DFT results

crystal, space group, case, theory, result
MoReS2Se2, -, "freestanding sheet, +1.5% biaxial strain in its plane", PET-OMat-S (machine-learned potential), strain energy per atom 4.374 meV/atom; mean in-plane stress (σxx + σyy)/2 (negative in compression) 1.472 N/m
ordered MgS0.5Se0.5, P-4m2, +1.6% uniaxial strain along [001], SevenNet-l3i5 (machine-learned potential), "strain energy per atom 0.587 meV/atom; uniaxial stress (+ tensile, − compressive) 0.486 GPa"
K2NiF4-type calcium orthosilicate, -, -1% biaxial strain in the (110) plane, MACE-MPA-0 (machine-learned potential), strain energy per atom 2.688 meV/atom; mean in-plane normal stress in the tension-positive convention -4.038 GPa
Sr2TiRuO6, I4/m, "+1.6% biaxial strain in the (001) plane, other dimensions held", PBEsol, strain energy per atom 7.886 meV/atom; mean in-plane normal stress in the tension-positive convention 6.679 GPa
α-trisilicon tetranitride, -, +1.5% shear strain between [1-100] and [0001], PBE, strain energy per atom 0.939 meV/atom; τ 1.876 GPa
carborundum, Imm2, -4.5% biaxial strain in the (001) plane, PBEsol, strain energy per atom 55.81 meV/atom; mean in-plane normal stress in the tension-positive convention -18.51 GPa
BiSbSeTe2, Cm, +3% biaxial strain in the (001) plane, PBE+D3(BJ), strain energy per atom 8.719 meV/atom; mean in-plane normal stress in the tension-positive convention 1.431 GPa
ordered InP0.5As0.5, R3m, "+3% biaxial strain in the (0001) plane, other dimensions held", PBEsol, strain energy per atom 20.31 meV/atom; mean in-plane normal stress in the tension-positive convention 3.803 GPa
ScInGaAlO6, R3, -1.5% biaxial strain in the (0001) plane, PBE, strain energy per atom 6.620 meV/atom; mean in-plane normal stress in the tension-positive convention -6.368 GPa
GeSi7, R3m, "+1.6% biaxial strain in the (0001) plane, other dimensions held", Tersoff (force field), strain energy per atom 7.706 meV/atom; mean in-plane normal stress in the tension-positive convention 3.592 GPa
magnesium metasilicate, C2/m, +3% biaxial strain in the (100) plane, rigid-ion Morse (force field), strain energy per atom 15.99 meV/atom; mean in-plane normal stress in the tension-positive convention 8.177 GPa
KSbN2O8, R-3, -1.5% biaxial strain in the (0001) plane, PBE, strain energy per atom 2.399 meV/atom; mean in-plane normal stress in the tension-positive convention -2.007 GPa
sodium copper oxide (NaCuO), I4/mmm, -1.5% biaxial strain in the (100) plane, SevenNet-l3i5 (machine-learned potential), strain energy per atom 1.580 meV/atom; mean in-plane normal stress in the tension-positive convention -1.106 GPa
zinc-blende indium monophosphide, -, +2.4% uniaxial strain along [001], GFN1-xTB (tight binding), "strain energy per atom 2.314 meV/atom; uniaxial stress (+ tensile, − compressive) 1.195 GPa"
strontium barium titanium oxide (SrBaTi2O6), P4/mmm, -1% biaxial strain in the (001) plane, PBEsol, strain energy per atom 2.915 meV/atom; mean in-plane normal stress in the tension-positive convention -3.939 GPa
ordered Ga0.75Al0.25As, P3m1, +0.75% uniaxial strain along [0001], GFN1-xTB (tight binding), "strain energy per atom 0.437 meV/atom; uniaxial stress (+ tensile, − compressive) 0.785 GPa"